Calculated properties

Within DFT-r2SCAN, Gd3Pd3Cd2Sn [Amm2] (remark: doubtful: it includes the strain energy of another functional's geometry) is found to have an E$_{mix}$ (ref. GdPdSn and GdPdCd, both P$\bar{6}$2m) of 7.563 meV atom⁻¹.